First-principles data

Within SevenNet-l3i5 (machine-learned potential), monoclinic Al1 Ga5 N5 P1 (Cm) is found to have a bulk modulus of 137 GPa.

cubic AlN (F-43m) was studied in revPBE, where its bulk modulus equals 188 GPa. As measured, AlN (P63mc) has a bulk modulus of 201 GPa.

Within PET-OMat-S (machine-learned potential), hexagonal Ag1 As2 Pt1 Sr2 (P-6m2) is found to have a bulk modulus of 59 GPa.

monoclinic Al1 Ga1 P1 Sb1 (Pm) was studied in GGA-PBE, where its bulk modulus equals 58 GPa.

orthorhombic Be2 Se3 Te1 Zn2 (Pmm2) was studied in SevenNet-l3i5 (machine-learned potential), where its bulk modulus equals 60 GPa.

InGa3N4 (P-43m) was studied in GGA-PBE, where its bulk modulus equals 155 GPa.

Within LAK, cubic Al4 As1 Sb3 (P-43m) is found to have a bulk modulus of 56 GPa.

In3Al2As4P (Imm2) was studied in SevenNet-0 (machine-learned potential), where its bulk modulus equals 54 GPa.